Calculated properties

When MgO(100)/PbZrO3(001) is calculated with r2SCAN+rVV10, the work per unit area to separate the interface into two free surfaces is 1.97 J/m^2, the minimum interfacial distance is 2.09 angstrom and the interface dipole Δ is -0.000901 eV.
When InAlSe3 [P61, No. 169] is calculated with r2SCAN+rVV10, the ΔEf is -0.85 eV/atom.
We ran r2SCAN+rVV10 on In(101)/Ni3P(100), fit 3 and found that its work per unit area to separate the interface into two free surfaces is 2.38 J/m^2, its minimum interfacial distance is 2.59 angstrom and its ΔΦ (In relative to Ni3P) is -0.798 eV.
We ran r2SCAN+rVV10 with HSE06 band edges on a Ge(110)/Sr3GeO(100) stack and found that its VBM of Ge relative to Sr3GeO is -0.121 eV and its CBM of Ge relative to Sr3GeO is -0.108 eV.
When Cu(001) on Ta-ended TaN(10−12) (tungsten carbide structure) is calculated with r2SCAN+rVV10, the reversible work per unit area to separate the interface into two free surfaces is 3.81 J/m^2, the W_adh (upper limit 2 × metal surface energy) is 3.81 J/m^2, the wetting angle θ is 27.8 ° and the equilibrium interfacial distance d0 is 1.78 angstrom.
When rhombohedral MoS2(0001)/BaO2(001) is calculated with r2SCAN+rVV10, the work per unit area to separate the interface into two free surfaces is 0.407 J/m^2, the minimum interfacial distance is 3.00 angstrom and the interface dipole Δ is 0.304 eV.
When NdZn(111)/Ir(111) is calculated with r2SCAN+rVV10, the work per unit area to separate the interface into two free surfaces is 3.72 J/m^2, the minimum interfacial distance is 2.51 angstrom and the ΔΦ (NdZn relative to Ir) is -2.96 eV.
When SrCN2(01-12)/Cu3VSe4(110) is calculated with r2SCAN+rVV10, the work per unit area to separate the interface into two free surfaces is 0.776 J/m^2, the minimum interfacial distance is 1.94 angstrom and the interface dipole Δ is -1.13 eV.